Calculated properties

defect chalcopyrite mercury gallium selenide, Sb_Se, substituted fraction x = 1/20 by PET-OMat-S (machine-learned potential) => substitutional energy 1.6 eV
ordered Si₀.₅Ge₀.₅ [Pm], P_Si (site 4 of 4), substituted fraction x = 1/16 by DFT (LDA) => substitutional energy 0.3 eV
1T-titanium disulfide, Al_Ti, substituted fraction x = 1/9 by optB88-vdW (remark: doubtful: it includes the strain energy of another functional's geometry) => substitutional energy 1.9 eV
PdTeSe [P3m1], P_Se, substituted fraction x = 1/9 by DFT (PBE) => substitutional energy 0.6 eV
ZnGa2O4 [I41/amd], In substituting for Zn, 1 in 4 by DFT (PBE) (remark: doubtful: it includes the strain energy of another functional's geometry) => substitutional energy 1.3 eV
YAgO₂ [P6₃/mmc], Cl_O, substituted fraction x = 1/16 by DFT (PBEsol) => substitutional energy 3.0 eV
ordered Sn₀.₁Ge₀.₆Si₀.₃ [Cm], B_Si (site 1 of 3), substituted fraction x = 1/9 by DFT (PBEsol) (remark: doubtful) => substitutional energy 0.6 eV
ordered Cs₀.₅Rb₀.₅SbO₃ [Fm3̄m], Sr_Rb, substituted fraction x = 1/4 by DFT (LDA) (remark: doubtful: it includes the strain energy of another functional's geometry) => substitutional energy -5.2 eV
PtNiAl₂ [I4/mmm], Au_Pt, substituted fraction x = 1/8 by DFT (r2SCAN) => substitutional energy 1.6 eV
LuVS₄ [I4₁/amd], Ti_V, substituted fraction x = 1/6 by DFT (r2SCAN) (remark: doubtful: it includes the strain energy of another functional's geometry) => substitutional energy -0.2 eV
Ag₂PdO₂ [C2/m], Li_Pd, substituted fraction x = 1/7 by DFT (PBEsol) (remark: doubtful: it includes the strain energy of another functional's geometry) => substitutional energy -2.2 eV
WCrAl₁₀ [P312], Ga_Al (site 2 of 5), substituted fraction x = 1/30 by rev-vdW-DF2 (remark: doubtful: it includes the strain energy of another functional's geometry) => substitutional energy 0.4 eV